Calculated properties

α-quartz silica, substitutional tin impurity at the silicon site adjacent to sodium at an interstitial site, charge 0, spin 1/2, about C1 symmetry, nucleus: O with 1 Si at 1.60 Å, 1 Sn at 2.05 Å and 1 Na at 2.42 Å, 2.05 Å from the atom with the most spin by hybrid DFT (HSE06) → isotropic ¹⁷O hyperfine coupling a -96.6 MHz, axial ¹⁷O hyperfine coupling b (A∥ = a + 2b) -27.5 MHz, quadrupole coupling eQVzz/h of ¹⁷O 4.06 MHz, field-gradient asymmetry η 0.59, net spin on the atom (in its Voronoi cell) 0.166 electrons, net s spin on the atom (in its PAW sphere) 0.012 electrons
fluorinated monoclinic ZrO2(-111) surface with 18.0 F atoms per nm², recoil ejection of ZrF from the surface, collective outward surface-normal recoil of 17.5 eV on ZrF with its co-shared ligands, 3 Zr-O, 3 Zr-F and 1 F-Zr substrate bonds, Zr 2.30 Å below the highest atom, 1.33 nm² cell, 0 K, one trajectory, ejecta = kicked atoms and ligands that came along, less those that separated by r2SCAN molecular dynamics (remark: may be off, as the trajectory didn't conserve energy well) → magnetic moment within the departing fragment's atomic spheres (at 9.58 fs) 0.00 μB, magnetic moment within the departing fragment's atomic spheres (at 20.17 fs) 0.00 μB, magnetic moment within the departing fragment's atomic spheres (at 31.73 fs) 0.00 μB, magnetic moment within the departing fragment's atomic spheres (at 43.32 fs) 0.00 μB, magnetic moment within the departing fragment's atomic spheres (at 56.1 fs) 0.00 μB, magnetic moment within the departing fragment's atomic spheres (at 73.77 fs) 0.00 μB
rearranged bare C54-TiSi2(001) carrying 5.1 adsorbed Br per nm², reaction Br(g) → Br(surface), cell area 1.57 nm² by r2SCAN+rVV10 (remark: not checked against measurements; a rebuilt layer, which a real surface needn't reach) → mean reaction energy (from zero up to this coverage) -3.66 eV
AlN(000-1) under H coverage, neutral Sb atom on N's site, H on three of every four top atoms, 1.00 nm² cell by r2SCAN+rVV10 (remark: includes a rearrangement of the surface; its k-points omit Γ, so the gap may be too wide) → highest occupied level of the slab (with Sb in the third atomic layer, relative to vacuum) -3.27 eV, lowest unoccupied level of the slab (with Sb in the third atomic layer, relative to vacuum) -0.87 eV, highest occupied level of the slab (with Sb in the fifth atomic layer, relative to vacuum) -2.66 eV, lowest unoccupied level of the slab (with Sb in the fifth atomic layer, relative to vacuum) -0.66 eV
CHC on Si-precovered (15.6 nm⁻²), Si-terminated NiSi2(111), A = 1.15 nm² by rev-vdW-DF2 (remark: the surface itself rearranges; the layer rearranges into a lower form than its reference) → shortest bond from adsorbate C to surface Si 1.82 Å, C-C bond length within the adsorbate 1.22 Å, C-H bond length within the adsorbate 1.07 Å
fluorinated monoclinic HfO2(-111), with 18.3 F per nm², after 4.6 exchanges per nm² of O for 2 F, one impact of a neutral 25 eV Ar atom, incident along the normal, aimed at a point 0.1 Å from the highest Hf atom, on a line that passes 1.35 Å from F 1.2 Å above the top and 1.67 Å from F 1.0 Å above the top, slab at 0 K, depths below the host's highest atom, negative above it by r2SCAN molecular dynamics (remark: one trajectory, not a mean) → depth of the projectile (at 42.8 fs) -1.98 Å, depth of the projectile (at 53.2 fs) -2.56 Å, depth of the projectile (at 64 fs) -3.16 Å, depth of the projectile (at 74.9 fs) -3.77 Å
bare Mo(110), surface Mo atom (bonded to 10 Mo, and to C and Al of the adsorbate; 0.1 Å above the adsorbate-free surface's top heavy atom) beside intact adsorbed AlHMe2, coverage 0.89 per nm² by r2SCAN ΔSCF on r2SCAN+rVV10 geometries (remark: its lab check passed, but had no case like this; partly dissociated, with a bond stretched by over 18%; at best metastable, as a reacted form is lower) → core-level Mo 3d5/2 binding energy (from the Fermi level, calibrated to one measured line) 227.65 eV, core-level Mo 3d5/2 binding-energy shift (relative to the substrate's own line) -0.25 eV, initial-state part of the Mo 3d5/2 shift (relative to the substrate's own line) -0.18 eV, final-state (screening) part of the Mo 3d5/2 shift (relative to the substrate's own line) -0.07 eV
a-InTaO_x (In:Ta = 5:1) by TASK (remark: a learned potential made the glass; not checked against measurements; this method's gaps are too narrow, to judge by measurements on In-Ga-Zn oxides; larger cells give narrower gaps) → calculated gap with tail states 2.53 eV
a-In-Ga-O (cation ratio In:Ga = 1:5), O atom (bonded to 1 In and 2 Ga at 1.83 to 2.14 Å) (the higher in coupling of 2 such), quenched, defect-free, sample ID 5 by r2SCAN with semicore states (remark: such values missed their lab check; a learned potential made the glass) → quadrupole coupling C_Q of ¹⁷O 5.31 MHz
a single Hf adatom on bare α-Al2O3(0001) by HSE06//r2SCAN+rVV10 (remark: the same calculation in r2SCAN+rVV10 missed its lab check on barriers; the adatom is metastable, as it's lower once it enters or rearranges the surface; it may sink or react before it hops; the program warned about an electronic state; assumes that the spin changes freely along the path) → hopping diffusion barrier in the easiest direction 1.546 eV
an O vacancy in amorphous Ga2O3, mean over sites by r2SCAN + transition-state theory (remark: a learned potential made the glass; not checked against measurements) → log10 of the lowest-barrier hop's rate per second (charge +2, the vacancy moves, at 100 °C) 4.6, log10 of the lowest-barrier hop's rate per second (charge +2, the vacancy moves, at 250 °C) 7.0, log10 of the lowest-barrier hop's rate per second (charge +2, the vacancy moves, at 400 °C) 8.2
elementary step SiHCl3* → SiCl3* + H* on the Ir-precovered (19.1 per nm²) Si-terminated IrSi(011) surface, axes b < a < c, A = 1.57 nm² by harmonic transition-state theory on rev-vdW-DF2 (remark: this method missed its lab check on clean surfaces' barriers; may be too fast, as any rise to the separated fragments isn't counted; further bonds break past the saddle) → log10 of the reaction probability per collision from the gas (300 °C) -0.6
polar orthorhombic (Pca21) ZrO2 with Sn on 6.25% of the cation sites, Zr30Sn2O64 SQS supercell, one configuration, matched to the polar phase's (111) plane at 0% biaxial strain, own lowest-energy orientation by DFT (r2SCAN) (remark: not checked against measurements) → shortest edge of the pseudocubic cell 5.064 Å, middle edge of the pseudocubic cell 5.095 Å, longest edge of the pseudocubic cell 5.300 Å
the aqueous cleavage of the Si-C bond of Si(OH)2F-CH3 (a cluster model of a low-k organosilicate) by two HF, 3 further explicit waters, etchant at 1 mol/L, its parts already together, associative path by DLPNO-CCSD(T)/CBS//B3LYP-D4 plus ωB97M-V/SMD solvation (remark: this method missed its lab check; B3LYP-D4 and ωB97M-V disagree, so the saddle may be misplaced) → Gibbs energy barrier at 25 °C (largest rise from the reactants or any minimum reached first) 144.9 kJ/mol, log10 of the Eyring rate per bond in s⁻¹ (25 °C, 1 mol/L of preassociated etchant) -12.6
bare θ-TaN(0001), ending in Ta, surface Ta atom (bonded to H and 3 N, and to O and C of the adsorbate; level with the adsorbate-free surface's top heavy atom) beside reacted acetic acid (split into C2H3O (on Ta), O (on Ta) and H (on Ta)), at a coverage of 1.12/nm² by PBEsol ΔSCF on r2SCAN+rVV10 geometries (remark: its lab check passed, but had no case like this; the surface is metastable, as it has a lower form; other products may be lower) → core-level Ta 4f7/2 binding-energy shift (relative to the substrate's own line) -0.34 eV
reaction Ru(C6H6)(tmm)* → Ru(CH2C(CH)CH2)(C6H6)* + H* on Ru(0001) precovered with 7.5 NH per nm², 1.59 nm² cell, tmm: trimethylenemethane by RPBE//rev-vdW-DF2 (remark: the layer has a lower arrangement that the search missed) → energy of the transition state less that on the clean surface, both relative to the gas 1.31 eV
O on N's site with added H near the interface of Si3N4 on the polar faces of GaN, 1.4 Å into the GaN from interface 1, the Ga face, (0001), of GaN against Si3N4 by TASK (remark: one site in one model; one charge is only metastable; includes a wider rearrangement of the stack; its depth differs with its charge; the same calculation in HSE06 missed its lab check) → transition level above valence band of GaN (+2/+1) 4.27 eV
Al7BN8 (space group Cm), Fe on B's site, an ordered alloy by hybrid DFT (HSE06) (remark: this method missed its lab check on levels) → zero phonon line (hole capture at charge -1) 2.79 eV, relaxation energy (hole capture at charge -1) 0.73 eV, mean phonon energy (hole capture at charge -1) 84 meV, lower bound on the Huang Rhys factor (hole capture at charge -1) 8.7, classical barrier to nonradiative capture (hole capture at charge -1) 1.44 eV, emission peak if radiative (hole capture at charge -1) 2.06 eV
clean Cu(111), reaction SiCl4 → SiCl3* + Cl* (dissociative adsorption), surface supercell of 0.88 nm² by r2SCAN+rVV10 → Si-Cl distance at the transition state (a bond that the reaction breaks) 2.12 Å, lower bound on the transition state's imaginary frequency 149 cm-1
elementary step HCOOH* → HCOO* + H* on EtCp-covered Ir(111) (1.9 EtCp nm⁻²), A = 1.61 nm² by rev-vdW-DF2 (remark: not checked against measurements) → reaction energy (each species adsorbed separately) -0.53 eV
excess bromine atom in a-Ti37Al27C36, in one cell, at the highest saddle of the easiest endless path, with nearby atoms Al 2.44, Al 2.53, Ti 2.55, Ti 2.56, Ti 2.86, Ti 3.25 Å away, without zero-point energy by DFT (r2SCAN) (remark: not checked against measurements; a site's energy may be too low, if the glass itself settled; a most stable site has a host atom moved to another place, and a lower one may have been missed; the chain of hops may not join up in DFT; for H in metallic glasses such barriers are mostly above the measured ones; a learned potential made the glass) → activation energy of diffusion 2.60 eV
hexagonal gallium nitride, substitutional aluminum impurity at the gallium site adjacent to a nitrogen interstitial, charge +3, atom: Ga with 4 N at 1.87 to 2.34 Å, 2.8 Å from the defect by PBEsol ΔSCF on r2SCAN geometries (remark: such values missed their lab check, which had only other elements) → core-level Ga 2p binding-energy shift (relative to the perfect crystal) 1.79 eV
a-Ga-Zn-O (cation ratio Ga:Zn = 1:2), O atom (bonded to 4 Zn; 3.03 Å from the defect) at interstitial H (charge -1; as a hydroxyl; nearest metals Zn at 2.2 Å, Zn at 2.4 Å, Zn at 2.4 Å, Zn at 2.5 Å and Zn at 2.6 Å) by HSE06 on r2SCAN geometries (remark: such values missed their lab check; a learned potential made the glass; metals trap two of the electrons, and in HSE06 such forms are almost never as stable as charge +1; includes a lasting rearrangement of the glass; the sign means little, as η is near 1) → quadrupole coupling C_Q of ¹⁷O 1.98 MHz
a-Ga-Zn-O (cation ratio Ga:Zn = 1:5), Zn atom (bonded to 4 O; 3.69 Å from the defect) at an O vacancy holding two H (charge 0; as two H on metals; the missing O was bonded to 2 Ga and 1 Zn; nearest metals Ga at 1.8 Å, Zn at 2.0 Å, Ga at 2.8 Å, Zn at 3.2 Å and Zn at 3.3 Å) by LAK on r2SCAN geometries (remark: such values missed their lab check; a learned potential made the glass; includes a lasting rearrangement of the glass) → quadrupole coupling C_Q of ⁶⁷Zn 26.2 MHz